Compound, Symmetry, System, Method, Remark, Result
ruthenium, P6_3/mmc, "under (11-20)[0001] shear, all other stress components relaxed", RPBE, past the first instability in r2SCAN, true (Cauchy) shear stress when sheared by 14% 18.4 GPa; true (Cauchy) shear stress when sheared by 17.5% 19.1 GPa; true (Cauchy) shear stress when sheared by 19.2% 18.6 GPa; true (Cauchy) shear stress when sheared by 21% 17.3 GPa
MoBr2* + H* → MoBr* + HBr* on Mo/Si-terminated tetragonal MoSi2(110), -, -, RPBE//rev-vdW-DF2, this method puts whole depositions too far uphill, ΔE of reaction with adsorbates at infinite separation 1.52 eV